[SCAN] w-BN: hole mass (harmonic mean over directions) = 0.664 m_e
[vdW-DF-cx] ordered In0.25Ga0.25Al0.5N (P-42m): hole mass (harmonic mean over directions) = 0.468 m_e
[r2SCAN] Sc2GaN3 (I4/mmm): hole mass (harmonic mean over directions) = 0.368 m_e
[GLLB-SC] cubic BaF2 (Fm-3m): hole mass (harmonic mean over directions) = 1.530 m_e
[LDA] ordered GeS0.5Te0.5 (R3m): hole mass (harmonic mean over directions) = 0.225 m_e
[PBEsol] rutile GeO2 (P42/mnm): hole mass (harmonic mean over directions) = 1.262 m_e, shear modulus (Hill average) = 133.4 GPa, Young's modulus (Hill average) = 335.4 GPa, elastic constant C11 = 296.0 GPa, elastic constant C12 = 172.1 GPa [experimental value: shear modulus = 150.8 GPa (rutile structure, 298 K, isotropic average), Young's modulus = 378 GPa (tetragonal, isotropic average), C11 = 337.2 GPa (rutile structure, 298 K), C12 = 188.2 GPa (rutile structure, 298 K)]
[PBEsol] zinc blende GaAs (F-43m): hole mass (harmonic mean over directions) = 0.065 m_e, shear modulus (Hill average) = 43.02 GPa, Young's modulus (Hill average) = 106.9 GPa, elastic constant C11 = 108.9 GPa, elastic constant C12 = 49.08 GPa, elastic constant C44 = 54.90 GPa [experimental value: hole mass = 0.45 m_e (zincblende), shear modulus = 46.6 GPa, Young's modulus = 117 GPa, C11 = 118.77 GPa (zincblende, single crystal, 298 K, adiabatic), C12 = 53.8 GPa (zinc blende, 300 K), C44 = 59.5 GPa (298 K)]
[LDA] Al2PAs (I-42d): hole mass (harmonic mean over directions) = 0.288 m_e, shear modulus (Hill average) = 44.29 GPa, Young's modulus (Hill average) = 112.7 GPa, elastic constant C11 = 122.6 GPa, elastic constant C12 = 62.63 GPa
[PBEsol] InAl2P2As (I-4m2): hole mass (harmonic mean over directions) = 0.240 m_e, shear modulus (Hill average) = 38.76 GPa, Young's modulus (Hill average) = 99.21 GPa, elastic constant C11 = 135.6 GPa, elastic constant C12 = 33.09 GPa
[PBEsol] CaGaGeH (P3m1) (remark: doubtful: the gap is so narrow that the bands may be inverted): hole mass (harmonic mean over directions) = 0.220 m_e
[PBE] zinc-blende AlP (F-43m): hole mass (harmonic mean over directions) = 0.336 m_e
[BLYP] TiSiC2 (P-4m2), -2% biaxial strain in the (110) plane: hole mass (harmonic mean over directions) = 1.258 m_e, energy relative to the unstrained cell = 6.823 meV/atom, mean in-plane stress, positive in tension = -4.497 GPa
[PBEsol] sodium vanadium selenide (Na3VSe4) (I-43m): hole mass (harmonic mean over directions) = 0.488 m_e, shear modulus (Hill average) = 3.80 GPa, Young's modulus (Hill average) = 10.83 GPa, elastic constant C11 = 43.45 GPa, elastic constant C12 = 14.89 GPa
[PBE+D3] zinc blende CdTe: hole mass (harmonic mean over directions) = 0.166 m_e [experimental value: hole mass = 0.72 m_e]
[PBE] ordered CdS0.5Se0.5 (P-4m2), ε_biax = -1.6% in the (001) plane: hole mass (harmonic mean over directions) = 0.205 m_e, energy relative to the unstrained cell = 2.202 meV/atom, mean in-plane stress, positive in tension = -0.754 GPa
[mBJ] cristobalite-type BPO4 (I-4), 4.5 GPa (remark: doubtful): hole mass (harmonic mean over directions) = 4.591 m_e